DFT results

formula & symmetry & functional & result \\
\hline
monoclinic YCu$_2$As$_2$O$_4$Te$_2$ & C2/m & r2SCAN & plasma frequency 2.10 eV; rms Fermi velocity 4.03 ×10⁵ m/s; resistivity times mean free path 46.3 ×10⁻¹⁶ Ω m²; lowest plasma frequency 0.14 eV; highest plasma frequency 2.74 eV; resistivity times mean free path along best axis 26.1 ×10⁻¹⁶ Ω m² \\
orthorhombic CaIn$_6$Bi & Cmmm & r2SCAN & plasma frequency 5.97 eV; rms Fermi velocity 8.90 ×10⁵ m/s; resistivity times mean free path 13.0 ×10⁻¹⁶ Ω m²; lowest plasma frequency 5.76 eV; highest plasma frequency 6.17 eV; resistivity times mean free path along best axis 12.5 ×10⁻¹⁶ Ω m² \\
orthorhombic La$_2$MgN & Imma & r2SCAN+rVV10 & plasma frequency 2.64 eV; rms Fermi velocity 2.97 ×10⁵ m/s; resistivity times mean free path 23.4 ×10⁻¹⁶ Ω m²; lowest plasma frequency 2.24 eV; highest plasma frequency 3.06 eV; resistivity times mean free path along best axis 18.3 ×10⁻¹⁶ Ω m² \\
MgRh2ZnGa2 & P-3m1 & r2SCAN & plasma frequency 6.32 eV; rms Fermi velocity 8.11 ×10⁵ m/s; resistivity times mean free path 10.1 ×10⁻¹⁶ Ω m²; lowest plasma frequency 5.78 eV; highest plasma frequency 6.58 eV; resistivity times mean free path along best axis 9.53 ×10⁻¹⁶ Ω m² \\
Sr12Ag6Al & Im-3 & r2SCAN & plasma frequency 1.78 eV; rms Fermi velocity 2.41 ×10⁵ m/s; resistivity times mean free path 40.5 ×10⁻¹⁶ Ω m² \\
tetragonal CaCrRuP$_2$ & I-4m2 & r2SCAN & plasma frequency 3.51 eV; rms Fermi velocity 5.26 ×10⁵ m/s; resistivity times mean free path 21.6 ×10⁻¹⁶ Ω m²; lowest plasma frequency 3.49 eV; highest plasma frequency 3.52 eV; resistivity times mean free path along best axis 21.2 ×10⁻¹⁶ Ω m² \\
HfTi3 & Pmmn & r2SCAN & plasma frequency 3.46 eV; rms Fermi velocity 3.25 ×10⁵ m/s; resistivity times mean free path 14.2 ×10⁻¹⁶ Ω m²; lowest plasma frequency 3.36 eV; highest plasma frequency 3.54 eV; resistivity times mean free path along best axis 12.4 ×10⁻¹⁶ Ω m² \\
orthorhombic Sc$_2$RhIrGa$_4$ & Amm2 & r2SCAN & plasma frequency 4.78 eV; rms Fermi velocity 5.17 ×10⁵ m/s; resistivity times mean free path 11.7 ×10⁻¹⁶ Ω m²; lowest plasma frequency 4.34 eV; highest plasma frequency 5.39 eV; resistivity times mean free path along best axis 9.52 ×10⁻¹⁶ Ω m² \\
tetragonal Sr$_2$PtZn$_7$ & P-4m2 & r2SCAN & plasma frequency 5.29 eV; rms Fermi velocity 6.79 ×10⁵ m/s; resistivity times mean free path 12.6 ×10⁻¹⁶ Ω m²; lowest plasma frequency 4.00 eV; highest plasma frequency 5.83 eV; resistivity times mean free path along best axis 10.4 ×10⁻¹⁶ Ω m² \\
Ca3IrC4 & C2/m & r2SCAN & plasma frequency 2.61 eV; rms Fermi velocity 4.18 ×10⁵ m/s; resistivity times mean free path 31.0 ×10⁻¹⁶ Ω m²; lowest plasma frequency 1.30 eV; highest plasma frequency 3.26 eV; resistivity times mean free path along best axis 20.2 ×10⁻¹⁶ Ω m² \\
tetragonal CaY$_2$Al & P4/mmm & r2SCAN & plasma frequency 2.99 eV; rms Fermi velocity 3.83 ×10⁵ m/s; resistivity times mean free path 22.6 ×10⁻¹⁶ Ω m²; lowest plasma frequency 2.81 eV; highest plasma frequency 3.07 eV; resistivity times mean free path along best axis 22.4 ×10⁻¹⁶ Ω m² \\
tetragonal MnPt$_6$Ge & P4/mmm & r2SCAN & plasma frequency 3.72 eV; rms Fermi velocity 3.44 ×10⁵ m/s; resistivity times mean free path 13.1 ×10⁻¹⁶ Ω m²; lowest plasma frequency 3.21 eV; highest plasma frequency 3.95 eV; resistivity times mean free path along best axis 11.8 ×10⁻¹⁶ Ω m² \\